DFT results

Ni(100) [Fm-3m] with a Co2MnAl(100) [Fm-3m] overlayer / r2SCAN+rVV10 / work of separation: 4.33 J m⁻² / shortest interfacial contact distance: 2.32 Å / contact potential difference (CPD): -0.73 eV
monolayer SnSe on AuIn2(111) / r2SCAN+rVV10 / unrelaxed W_sep: 0.672 J m⁻² / height of the monolayer above the substrate surface: 2.645 Å / WF of the contact: 4.208 eV / vacuum level with the sheet relative to that without it: -0.134 eV
Fm-3m Al(110) on P-6m2 InSe(0001) / r2SCAN+rVV10 (remark: this method failed a lab check: work of separation) / work of separation: 0.33 J m⁻²
GaN(0001)–NbSi2 interface / r²SCAN / interface energy per unit area: 1.45 J m⁻²
Bi2Te3(0001) [R-3m] with a GaSe(0001) [P63/mmc] overlayer / r2SCAN+rVV10 / work of separation: 0.21 J m⁻² / shortest interfacial contact distance: 3.73 Å / interface dipole (ID): -0.03 eV
crystalline MoNb on amorphous ZrO2, interfacial oxygen 4.5 nm⁻² / r²SCAN (remark: a learned potential made the glass; this method failed its lab check) / gate electrode EWF: 3.933 eV
interface of LaAl0.25Sc0.75O3 with PbTiO3 on a (001) SrTiO3 substrate / a dielectric-dependent hybrid with spin–orbit coupling (remark: this method failed a lab check: barrier for electrons) / CBO (second layer − the first layer): -2.888 eV
ZrRuSi on Si(001) / r2SCAN with HSE06 band edges (remark: this method failed its lab check) / electron injection barrier: 0.16 eV / hole injection barrier: 0.96 eV
Cu3TaTe4(100) [P-43m]/SrS(100) [Fm-3m] / r2SCAN+rVV10 with HSE06 band edges / VBO (film − the substrate): 0.66 eV / CBO (film − the substrate): -1.12 eV
GaN channel with an amorphous Er0.5Si0.5O1.07N0.46 dielectric / r2SCAN with hybrid band edges (remark: a learned potential made the glass; 4f levels left out) / VBO (barrier for holes): 0.22 eV
H as an interstitial at the interface of Al(001) on GaAs(001), ending in As, 1.56×10¹⁴ per cm² / r²SCAN (remark: an idealized interface; this method failed its lab check on Si and Ge) / n-type SBH: 0.49 eV / valence-band Schottky barrier: 0.47 eV
Mo with Sr in solid solution (800 K) / r²SCAN / Gibbs free energy of grain boundary segregation: -2.243 eV / strongest segregation energy: -2.639 eV / solute-induced volume change ΔV per solute atom: 9.227 Å3